(010)-oriented AlIn$_{2}$Sb$_{3}$ surface (space group Pmmn), 11.7 Å film; WC (remark: doubtful: it includes the strain energy of another functional's geometry); surface energy 0.43 J m-2
(10$\bar{1}$0)-oriented Al$_{3}$In$_{2}$PdY$_{3}$ surface (space group P$\bar{6}$2m), 18.5 Å film; DFT (PBEsol); surface energy 1.29 J m-2
(10$\bar{1}$1)-oriented Ag$_{2}$Pt$_{3}$ surface (space group R$\bar{3}$m), 9.6 Å film; DFT (r2SCAN); surface energy 1.64 J m-2
Zr2N2O (space group I4/mmm), (100) surface, 6.0 Å film; DFT (r2SCAN); surface energy 1.17 J m-2
(010)-oriented Al$_{2}$Sn$_{4}$Sr$_{3}$ surface (space group C2/m), 9.1 Å film; MACE-MPA-0 (machine-learned potential); surface energy 0.59 J m-2
(11$\bar{2}$0)-oriented AlNNbTi surface (space group P$\bar{6}$m2), 4.5 Å film; DFT (r2SCAN); surface energy 2.27 J m-2
(111)-oriented H$_{6}$Mg$_{2}$Ru surface (space group Fm$\bar{3}$m), 11.4 Å film; vdW-DF-C09 (remark: doubtful: it includes the strain energy of another functional's geometry); surface energy 0.76 J m-2
(111)-oriented Cs$_{2}$I$_{6}$Po surface (space group Fm$\bar{3}$m), 20.3 Å film; hybrid DFT (HSE06); surface energy 0.04 J m-2
Hg3ZnSe2Te2 (space group R3m), (11-20) surface, 11.0 Å film; hybrid DFT (HSE06) (remark: doubtful: it includes the strain energy of another functional's geometry); surface energy 0.09 J m-2
SrBeAsH (space group P3m1), (11-20) surface, 9.9 Å film; DFT (PBEsol); surface energy 0.89 J m-2
(100)-oriented CoTa$_{5}$ surface (space group C2/m), 14.4 Å film; DFT (PBEsol); surface energy 3.17 J m-2
(100)-oriented GaIn$_{2}$Zr surface (space group I4/mmm), 8.2 Å film; DFT (PBEsol); surface energy 1.42 J m-2
(010)-oriented ordered Ga$_{0.2}$Al$_{0.8}$P$_{0.2}$As$_{0.8}$ surface (space group Cm), 6.0 Å film; DFT (r2SCAN); surface energy 0.92 J m-2
(11$\bar{2}$0)-oriented ordered Ga$_{0.8}$Al$_{0.2}$P$_{0.6}$As$_{0.4}$ surface (space group R3m), 5.9 Å film; r²SCAN+SOC (remark: doubtful: it includes the strain energy of another functional's geometry); surface energy 0.89 J m-2
(110)-oriented AlCoCuTa surface (space group P4mm), 8.0 Å film; MACE-MPA-0 (machine-learned potential); surface energy 1.79 J m-2
(001)-oriented Pt$_{2}$TiZn$_{2}$ surface (space group C2/m), 4.4 Å film; DFT (r2SCAN); surface energy 1.46 J m-2
(100)-oriented AsGa$_{5}$N$_{2}$P$_{2}$ surface (space group Imm2), 5.5 Å film; hybrid DFT (HSE06); surface energy 0.95 J m-2
(001)-oriented PtRuTa$_{2}$ surface (space group C2/m), 14.5 Å film; DFT (r2SCAN); surface energy 2.37 J m-2
In3Ga2P2Sb3 (space group R3m), (11-20) surface, 4.3 Å film; PET-OMAD-S+D3(BJ) (machine-learned potential); surface energy 0.62 J m-2
(110)-oriented FeZn surface (space group P4/mmm), 8.9 Å film; DFT (r2SCAN); surface energy 1.84 J m-2
(001)-oriented FH$_{2}$K$_{2}$Rb surface (space group I4/mmm), 8.4 Å film; DFT-LDA (remark: doubtful: it includes the strain energy of another functional's geometry); surface energy 0.21 J m-2
(110)-oriented CuTi$_{3}$ surface (space group P4/mmm), 4.0 Å film; r²SCAN+rVV10; surface energy 2.05 J m-2
(11$\bar{2}$0)-oriented BiLa$_{2}$Te surface (space group R$\bar{3}$m), 4.6 Å film; DFT (r2SCAN); surface energy 0.79 J m-2
(010)-oriented TaTiW$_{2}$ surface (space group Imm2), 4.5 Å film; vdW-DF2; surface energy 2.21 J m-2